Calculated properties

According to WC, Rh₃Cu₇ (110) (space group C2/m) (7.0 Å film) has a theoretical band gap of 0.00 eV.